DFT results

Crystal; Symmetry; Theory; Surface energy σ [J/m²]
(210)-oriented LaRh surface; Pm-3m, #221; DFT-PBE; 0.88